* orthorhombic MgGeN$_{2}$ in Pna2$_{1}$, (100) face, 5.5 Å film: r2SCAN+D3(BJ)-ATM E$_{surf}$ 1.9 J/m^2
* ZrSiS in P4/nmm, (100) face, 8.9 Å film: PBE E$_{surf}$ 1.6 J/m^2
* ordered AlAs$_{0.5}$P$_{0.5}$ in Pmc2$_{1}$, (010) face, 6.8 Å film: r2SCAN (remark: doubtful: it includes the strain energy of another functional's geometry) E$_{surf}$ 0.8 J/m^2
* PTaC$_{2}$ in R3m, (11$\bar{2}$0) face, 9.1 Å film: r2SCAN+SOC (remark: doubtful: it includes the strain energy of another functional's geometry) E$_{surf}$ 1.1 J/m^2
* Ba$_{3}$Zn$_{2}$As$_{4}$ in C2/m, (010) face, 9.0 Å film: PBE E$_{surf}$ 0.6 J/m^2
* HfMoN$_{2}$ in P$\bar{6}$m2, (11$\bar{2}$0) face, 5.9 Å film: PET-MAD-S 1.6 (machine-learned potential) E$_{surf}$ 2.5 J/m^2
* α-quartz SiO$_{2}$ in P3$_{2}$21, (0001) face, 9.1 Å film: r2SCAN+D4 (remark: doubtful: it includes the strain energy of another functional's geometry) E$_{surf}$ 2.6 J/m^2 [measured: SiO2 (quartz, P3121): mean surface energy 0.78 J/m² (powder)]
* In$_{3}$PAsSb in P3m1, (11$\bar{2}$0) face, 4.4 Å film: PET-MAD-S 1.6+D3(BJ) (machine-learned potential) E$_{surf}$ 0.6 J/m^2
* InGa2AlP4 in Cm, (010) surface, 5.9 Å film: PBEsol E$_{surf}$ 0.8 J/m^2
* Na$_{2}$MnCl$_{4}$ in Pbam, (010) face, 6.0 Å film: MACE-MPA-0 (machine-learned potential) E$_{surf}$ 0.3 J/m^2
* ordered GeTe$_{0.5}$Se$_{0.5}$ in R3m, (11$\bar{2}$0) face, 6.1 Å film: PBE (remark: doubtful: it includes the strain energy of another functional's geometry) E$_{surf}$ 0.3 J/m^2
* YSc2In2N5 in C2/m, (100) surface, 9.4 Å film: PBE (remark: doubtful: it includes the strain energy of another functional's geometry) E$_{surf}$ 2.2 J/m^2
* β-Pt$_{2}$Si, (10$\bar{1}$0) face, 5.6 Å film: vdW-DF2 (remark: doubtful: it includes the strain energy of another functional's geometry) E$_{surf}$ 1.1 J/m^2
* RuPtO4 in Cmmm, (100) surface, 6.4 Å film: PBE E$_{surf}$ 1.1 J/m^2
* Cu$_{2}$GeTe$_{3}$ in Imm2, (100) face, 8.5 Å film: rev-vdW-DF2 (remark: doubtful: it includes the strain energy of another functional's geometry) E$_{surf}$ 0.4 J/m^2
* TiMoC in P3m1, (11-20) surface, 4.5 Å film: SevenNet-0 (machine-learned potential) E$_{surf}$ 2.8 J/m^2